[HSE06, as a correction to r2SCAN+rVV10] (21-34)-oriented La3YO6 surface [R-3]: ionisation energy by HSE06 = 5.38 eV, electron affinity by HSE06 = -0.03 eV
[HSE06, as a correction to r2SCAN+rVV10] (130)-oriented Ca4N2S surface [Cmcm]: ionisation energy by HSE06 = 3.54 eV, electron affinity by HSE06 at the most stable face = 1.62 eV
[HSE06, as a correction to r2SCAN+rVV10] (110)-oriented MgS surface [F-43m]: ionisation energy by HSE06 = 7.22 eV, electron affinity by HSE06 = 2.63 eV
[HSE06, as a correction to r2SCAN+rVV10] (010)-oriented CsTbCdTe3 surface [Cmcm] (remark: 4f levels left out): ionisation energy by HSE06 = 3.08 eV, electron affinity by HSE06 = 0.90 eV
[HSE06, as a correction to r2SCAN+rVV10] (100)-oriented cubic BaZrO3 surface: ionisation energy by HSE06 = 5.44 eV, electron affinity by HSE06 at the most stable face = 0.72 eV
[HSE06, as a correction to r2SCAN+rVV10] (10-1)-oriented LiGaMo2O8 surface [P-1] (remark: about 0.5 eV more on a face of like energy): ionisation energy by HSE06 = 9.21 eV, electron affinity by HSE06 = 4.41 eV
[HSE06, as a correction to r2SCAN+rVV10] (001)-oriented Ag2HgSnTe2Se2 surface [C2]: ionisation energy by HSE06 = 5.33 eV, electron affinity by HSE06 = 4.81 eV
[HSE06, as a correction to r2SCAN+rVV10] (100)-oriented ordered MgTe0.75Se0.25 surface [P-4m2], atoms: as cut: ionisation energy by HSE06 = 5.45 eV, electron affinity by HSE06 = 2.29 eV
[HSE06, as a correction to r2SCAN+rVV10] (010)-oriented CdGaSbS surface [Pca21], against: water: ionisation energy by HSE06 = 5.14 eV, electron affinity by HSE06 = 3.59 eV
[HSE06, as a correction to r2SCAN+rVV10] (101)-oriented Zn2GeSe4 surface [I-42m]: ionisation energy by HSE06 = 6.38 eV, electron affinity by HSE06 at the most stable face = 3.74 eV
[HSE06, as a correction to r2SCAN+rVV10] (100)-oriented PtAsSe surface [Pbcn]: ionisation energy by HSE06 = 5.82 eV, electron affinity by HSE06 = 4.06 eV
[HSE06, as a correction to r2SCAN+rVV10] (100)-oriented KNdCdTe3 surface [Cmcm], atoms: as cut, against: water (remark: a learned potential puts a cut that couldn't be used 0.06 J/m² lower; 4f levels left out): ionisation energy by HSE06 = 4.59 eV, electron affinity by HSE06 = 2.70 eV
[HSE06, as a correction to r2SCAN+rVV10] (0001)-oriented InGeTe3 surface [R-3]: ionisation energy by HSE06 = 5.56 eV, electron affinity by HSE06 = 4.54 eV
[HSE06, as a correction to r2SCAN+rVV10] (130)-oriented CuBeGaSe3 surface [C2221]: ionisation energy by HSE06 = 5.75 eV, electron affinity by HSE06 at the most stable face = 3.39 eV
[HSE06, as a correction to r2SCAN+rVV10] (110)-oriented ordered Mg0.25Cd0.75Te surface [P-43m]: ionisation energy by HSE06 = 5.93 eV, electron affinity by HSE06 at the most stable face = 3.94 eV
[HSE06, as a correction to r2SCAN+rVV10] MgTe [F-43m], (110) surface: ionisation energy by HSE06 = 6.37 eV, electron affinity by HSE06 at the most stable face = 3.03 eV
[HSE06, as a correction to r2SCAN+rVV10] (110)-oriented ZnBeSi2N4 surface [I-4] (remark: from the mean of two faces 0.9 eV apart): ionisation energy by HSE06 = 7.20 eV, electron affinity by HSE06 = 2.43 eV
[HSE06, as a correction to r2SCAN+rVV10] (001)-oriented CsMg4P3 surface [P4/mmm]: ionisation energy by HSE06 = 2.73 eV, electron affinity by HSE06 = 0.70 eV
[HSE06, as a correction to r2SCAN+U+rVV10] (100)-oriented Ni4TiGeO8 surface [F-43m] (remark: about 0.8 eV less on a face of like energy): ionisation energy by HSE06 = 8.10 eV, electron affinity by HSE06 at the most stable face = 3.89 eV
[HSE06, as a correction to r2SCAN+rVV10] (001)-oriented Cu2MgSnTe4 surface [I-42m]: ionisation energy by HSE06 = 5.11 eV, electron affinity by HSE06 = 4.18 eV
[HSE06, as a correction to r2SCAN+rVV10] LaGaSe2 [Pmc21], (110) surface (remark: about 0.6 eV more on a face of like energy): ionisation energy by HSE06 = 3.49 eV, electron affinity by HSE06 at the most stable face = 2.73 eV
[HSE06, as a correction to r2SCAN] (11-20)-oriented Ba3ZnTiWO9 surface [P3m1], against: InP (remark: about 1.4 eV less on a face of like energy): ionisation energy by HSE06 = 7.01 eV, electron affinity by HSE06 = 2.62 eV
[HSE06, as a correction to r2SCAN+rVV10] (110)-oriented LiCuIn2Te4 surface [I-4]: ionisation energy by HSE06 = 5.52 eV, electron affinity by HSE06 at the most stable face = 3.74 eV
[HSE06, as a correction to r2SCAN+rVV10] (001)-oriented Ba2MgZr3O9 surface [P4/mmm] (remark: the crystal distorts in a learned potential): ionisation energy by HSE06 = 7.03 eV, electron affinity by HSE06 = 3.10 eV
[HSE06, as a correction to r2SCAN+rVV10] (110)-oriented ordered In0.875Ga0.125As surface [F-43m]: ionisation energy by HSE06 = 5.20 eV, electron affinity by HSE06 at the most stable face = 4.61 eV
[HSE06, as a correction to r2SCAN+rVV10] Ag3AsS4 [Pmn21], (010) surface, atoms: as cut: ionisation energy by HSE06 = 5.90 eV, electron affinity by HSE06 = 4.19 eV
[HSE06, as a correction to r2SCAN+rVV10] (11-20)-oriented K2TiTeO6 surface [R3] (remark: a learned potential puts a cut that couldn't be used 0.24 J/m² lower): ionisation energy by HSE06 = 7.57 eV, electron affinity by HSE06 = 3.39 eV
[HSE06, as a correction to r2SCAN+rVV10] schmitterite (UTeO5) [Pbcm], (100) surface (remark: the crystal distorts in a learned potential): ionisation energy by HSE06 = 7.13 eV, electron affinity by HSE06 at the most stable face = 3.15 eV
[HSE06, as a correction to r2SCAN+rVV10] zinc-blende CdTe [F-43m], (110) surface: ionisation energy by HSE06 = 5.74 eV, electron affinity by HSE06 = 4.16 eV [measured: ionisation energy = 5.78 eV ((110) face, photothreshold); CdTe (cubic, F-43m): electron affinity = 4.28 eV]
[HSE06, as a correction to r2SCAN+rVV10] (100)-oriented K2PdF5 surface [P4/mmm] (remark: about 2.5 eV more on a face of like energy): ionisation energy by HSE06 = 5.10 eV, electron affinity by HSE06 at the most stable face = 2.27 eV
[HSE06, as a correction to r2SCAN+rVV10] (011)-oriented Cd2NiTeO6 surface [P21/c] (remark: about 1.3 eV more on a face of like energy): ionisation energy by HSE06 = 6.79 eV, electron affinity by HSE06 at the most stable face = 3.90 eV
[HSE06, as a correction to r2SCAN+rVV10] CuGa3As2Se2 [P-4m2], (114) surface: ionisation energy by HSE06 = 5.26 eV, electron affinity by HSE06 = 4.10 eV